Simulation summary

## SrCaN₄ in #5, Ba_Sr defect, site fraction 1/4
optB88-vdW results
average DOS within approximately ±0.4 eV of the Fermi level: 0.454 states/eV per atom

## Ba₂Pd₂Se₃S in #6
DFT (r2SCAN) results
average nearest-neighbor distance around S (CN = 2): 2.368 Å
average nearest-neighbor distance around Se (CN = 2): 2.492 Å

## Hf₃Zr₄N₇ in #146, Cl_N defect (site 2 of 3), site fraction 1/14
r²SCAN-L results
remark: doubtful: it includes the strain energy of another functional's geometry
ΔE_sub: 4.36 eV

## Pt2Bi3Te in P-3, Br substituting for Te, 1 in 6
DFT (PBEsol) results
ΔE_sub: 0.60 eV

## Pt5S3Se5Te2 in P3m1
DFT (LDA) results
remark: doubtful: it relaxed to a cell whose proportions differ from the given one's by over 8%
average DOS within approximately ±0.4 eV of the Fermi level: 0.294 states/eV per atom

## BiSbS₃ in #12, freestanding sheet, 2-layer slab
r²SCAN+D3(BJ) results
cleavage energy Ecl: 0.27 J/m2

## Zr₂TiC₂ in #12
PBEsol+DMFT results
theoretical band-gap energy: 0.00 eV

## Ga3AlSe4 in P3m1, As substituting for Se (site 5 of 8), 1 in 24
rVV10 results
remark: doubtful
total spin magnetic moment of the cell: 0.112 Bohr magnetons
largest local spin magnetic moment μ_spin: 0.026 Bohr magnetons

## LaRhSn₂ in #63, (100) face, thickness t = 9.0 Å
DFT (r2SCAN) results
E_vac − EF: 3.76 eV

## CaLaPdCu in #216, Sr_La defect, site fraction 1/8
r²SCAN+SOC results
average DOS within approximately ±0.4 eV of the Fermi level: 0.604 states/eV per atom

## lanthanum dititanate (La₂Ti₂O₇), (110) slab, approximately 12 Å thick, indexed in the ordered unit cell, with Se on the outermost O sites
hybrid DFT (HSE06) results
EA: 2.94 eV

## FeSi2 in P4/mmm, Cu substituting for Fe, 1 in 8
DFT (r2SCAN) results
average DOS within approximately ±0.4 eV of the Fermi level: 0.279 states/eV per atom
spin polarization ratio near the Fermi energy: 44.62 %
total spin magnetic moment of the cell: 2.436 Bohr magnetons
largest local spin magnetic moment μ_spin: 0.655 Bohr magnetons